Computed values

Fe3Co4Ga (space group R-3m), (0001) surface / r2SCAN / surface energy 2.5 J/m2
ordered CuGaTe1.5S0.5 (space group C2, no. 5) / r2SCAN / volume 25 Å³/atom
Mg4TiN4(1 0 1) surface (space group Cmcm, no. 63) / r2SCAN / surface energy 1.7 J/m2
Ga2TeSe2 (space group I41md), (110) surface / r²SCAN+rVV10 / ionization potential 5.6 eV
Ru5Ir4 (space group I4/mmm, no. 139) / Meep, on r²SCAN / wire-grid extinction ratio at 365 nm 35.4 dB / wire-grid transmittance at 365 nm 75 %
ordered HgTe0.25Se0.75 (space group Pmn21, no. 31) / r²SCAN+rVV10 / transmittance of daylight through a film 10 nm thick 51 % / plasmonic quality −ε1/ε2 at 633 nm 0.00 / reflectance at 633 nm 31 % / contrast of the reflectance between polarisations at 633 nm 4 points
Sc4GeSe3 (space group Pm-3m, no. 221) / r2SCAN / magnetic moment 0.0 μB/atom
Bi2Ge3Te6 (space group R3m, no. 160) / r²SCAN+rVV10, from the Fermi surface / mean plasma frequency 0.82 eV
Sc3Mg4Al (space group Im-3m, no. 229) / r²SCAN, for the best-conducting or the mean polarisation / energy of the lowest plasmon for the best-conducting or the mean polarisation 12.19 eV
ZrGe2O6 (space group P-31m) / r²SCAN, of the electrons alone, at long wavelengths / birefringence 0.003 / refractive index 2.070
Co2PdTe6 (space group P-31m) / r²SCAN+rVV10 / density 7.91 g/cm³ / energy above competing phases 7 meV/atom / cohesive energy 3.51 eV/atom / states at Fermi level 0.45 per eV per atom
Ca4Zr3O10(0 0 1) surface (space group Pbca, no. 61) / r2SCAN / ionization potential 4.9 eV
CaAg4Al8(1 1 1) surface (space group I4/mmm, no. 139) / r2SCAN / surface energy 0.9 J/m2
CaTe3O8 (space group C2/c) / Boltzmann equation in r²SCAN / share of the lattice thermal conductivity that is tunnelling between modes at 300 K by the Boltzmann equation in r2SCAN 9.58 % / ratio of the best direction's lattice thermal conductivity to the worst's at 300 K by the Boltzmann equation in r2SCAN 2.16 / lattice thermal conductivity in its worst direction at 300 K by the Boltzmann equation in r2SCAN 2.67 W/(m K) / mean width of the phonons, as a share of their frequency, at 300 K by the Boltzmann equation in r2SCAN 1.75 % / mean lattice thermal conductivity in r2SCAN at 300 K 4.06 W/(m K)
HfAsTe (space group Immm) / r²SCAN+rVV10 / density 9.50 g/cm³ / energy above competing phases 1 meV/atom / cohesive energy 5.01 eV/atom / states at Fermi level 0.11 per eV per atom
half-Heusler CaAuBi / the Boltzmann equation for a metal (r²SCAN, scaled by Ziman's formula, with PBEsol's spin-orbit correction) / phonon-limited resistivity at 77 K by Ziman's formula in r2SCAN, with any correction for spin-orbit coupling 8.99 μΩ cm
ZrSn2O6 (space group P-31m, no. 162) / r2SCAN / shear modulus 102 GPa / Young's modulus 261 GPa
ordered BeSn0.5Ge0.5As2 (space group I-4, no. 82) / AMSET without the carriers' screening of phonons (r²SCAN's bands fitted to HSE06's, with spin-orbit coupling) / Seebeck coefficient with 10¹⁹ electrons per cm³ at 900 K by AMSET -443 μV/K / rate at which polar phonons scatter electrons in the pure crystal at 900 K 39.5 per ps / share of polar phonons in the pure crystal's scattering of electrons at 900 K 89 % / conductivity with 10¹⁹ electrons per cm³ at 900 K by AMSET 102 S/cm
Sc2GeO5 (space group C2/c, no. 15) / r²SCAN+rVV10 / magnetic moment 0.0 μB/atom
Sr2CuGa (space group Amm2) / r2SCAN / magnetic moment 0.0 μB/atom
BiO2 (space group C2/c, no. 15), temperature: 300, grain: 20 / Boltzmann equation in PET-MAD, on a structure that the potential relaxed and DFT didn't / mean lattice thermal conductivity in grains of 20 nm at 300 K by the Boltzmann equation in a learned potential 2.38 W/(m K)
cubic perovskite BaMoO3 (space group Pm-3m) / PBEsol / density 7.25 g/cm³ / energy above competing phases -40 meV/atom / states at Fermi level 0.36 per eV per atom [measured: density 7.08 g/cm³ (cubic perovskite, theoretical density)]
ordered CuIn0.5Al0.5Se1.5S0.5 (space group P1, no. 1) / r2SCAN / density 5.04 g/cm³ / energy above competing phases 24 meV/atom / cohesive energy 3.73 eV/atom
YCuAs2 (space group P4/nmm, no. 129) / r2SCAN / formation energy -0.9 eV/atom
Y6N5(1 0 -1) surface (space group C2/m, no. 12) / r2SCAN / surface energy 1.1 J/m2
NaZn2AlS4 (space group Pmn21, no. 31) / r²SCAN+rVV10 / volume 21 Å³/atom
Zn4O3Se (space group I-42m, no. 121) / r2SCAN / volume 14 Å³/atom
ZrFe6Ga6 (space group Immm, no. 71) / PBEsol / mean spin polarisation of a current that phonons alone scatter 25 % / largest spin polarisation along any direction of a current that phonons alone scatter 52 % / size of the mean spin polarisation of a current that phonons alone scatter 25 % / phonon-limited resistivity at 300 K along the best direction 20.83 μΩ cm
Mg2PbSiP4 (space group I-4, no. 82) / AMSET without the carriers' screening of phonons (r²SCAN's bands fitted to HSE06's, with spin-orbit coupling) / mobility of electrons at 900 K by AMSET 34 cm²/(V s) / peak power factor with electrons at 900 K by AMSET 9.9 μW/(cm K²) / Seebeck coefficient with 10¹⁹ electrons per cm³ at 900 K by AMSET -334 μV/K / peak figure of merit with electrons at 900 K for an assumed lattice 0.59 / mobility of electrons at 900 K by AMSET along the second-best axis 30 cm²/(V s) / rate at which polar phonons scatter electrons in the pure crystal at 900 K 99.6 per ps
K2ZnSnTe4 (space group I-42m, no. 121) / r²SCAN+rVV10 / lattice thermal conductivity along a at 300 K by the Boltzmann equation in r2SCAN 1.02 W/(m K) / lattice thermal conductivity along b at 300 K by the Boltzmann equation in r2SCAN 1.02 W/(m K) / lattice thermal conductivity along c at 300 K by the Boltzmann equation in r2SCAN 2.57 W/(m K) / free path beyond which half of the heat is carried at 300 K by the Boltzmann equation in r2SCAN 21.8 nm / mean lattice thermal conductivity with one isotope of each element at 300 K by the Boltzmann equation in r2SCAN 1.56 W/(m K) / share of the heat-carrying phonons' scattering that is by four-phonon collisions at 300 K by the Boltzmann equation in r2SCAN 11.2 %
FeBi2 (space group I4/mcm, no. 140) / r2SCAN / density 10.98 g/cm³ / energy above competing phases 360 meV/atom / cohesive energy 2.72 eV/atom / states at Fermi level 0.51 per eV per atom
CdSO4 (space group Cmcm, no. 63) / Boltzmann equation in r²SCAN / share of the lattice thermal conductivity that is tunnelling between modes in r2SCAN at 300 K 16.67 % / ratio of the best direction's lattice thermal conductivity to the worst's at 300 K by the Boltzmann equation in r2SCAN 2.07 / lattice thermal conductivity in its worst direction at 300 K by the Boltzmann equation in r2SCAN 1.32 W/(m K) / mean width of the phonons, as a share of their frequency, in r2SCAN at 300 K 5.5 % / mean lattice thermal conductivity at 300 K by the Boltzmann equation in r2SCAN 1.95 W/(m K)